{"formula": "TiSiC2", "sg": "P63mc", "case": "on the lattice of HfSiC2", "xc": "TPSS", "computed minimum direct band gap [eV]": 1.058}
{"formula": "Ag5Ca", "sg": "F-43m, No. 216", "xc": "MS2", "computed band gap [eV]": 0.00}
{"formula": "Ga2IrSc", "sg": "Cmcm, No. 63", "case": "+1.5% axial strain in the [010] direction", "xc": "PET-OMat-S (machine-learned potential)", "strain energy [meV/atom]": 1.420, "uniaxial normal stress (compression negative) [GPa]": 1.755}
{"formula": "Hg4SSe3", "sg": "P-4m2, No. 115", "xc": "Stillinger-Weber (force field)", "remark": "without LO-TO splitting", "highest optical phonon frequency at Γ [1/cm]": 336}
{"formula": "PtZr2S3Se3", "sg": "P3m1", "xc": "LDA", "remark": "doubtful: it includes the strain energy of another functional's geometry", "formation enthalpy [eV/atom]": -1.16}
{"formula": "HgTe2Zn", "sg": "I-42d, No. 122", "xc": "Stillinger-Weber (force field)", "atomic volume [Å³ per atom]": 30.9}
{"formula": "Br2CaH4Se2", "sg": "C2/m, No. 12", "xc": "HSE06", "mass density [g/cm^3]": 2.654, "mean NN distance [Å]": 1.896, "lattice parameter a [Å]": 8.869, "lattice parameter b [Å]": 12.26, "c lattice constant [Å]": 4.203, "lattice parameter β (conventional cell) [degrees]": 97.84}
{"formula": "Lu4O9Sr3", "sg": "R32, No. 155", "xc": "PBEsol", "atomic volume [Å³ per atom]": 15.1}
{"formula": "IrRuSi4Ti4", "sg": "C2/m, No. 12", "xc": "HISS", "computed band gap [eV]": 0.00}
{"formula": "Hg2Ge2Sb3As", "sg": "C2", "xc": "r2SCAN+rVV10", "formation enthalpy [eV/atom]": 0.09}
{"formula": "MgO3Sb", "sg": "R-3, No. 148", "xc": "PBEsol", "bulk modulus B [GPa]": 147}
{"formula": "Ru4V3Zr", "sg": "P4/mmm, No. 123", "xc": "PBEsol+SOC", "density of states within about 0.2 eV of the Fermi energy [states/eV per atom]": 1.157, "maximum local spin moment [Bohr magnetons]": 1.050, "maximum absolute local orbital moment [Bohr magnetons]": 0.013}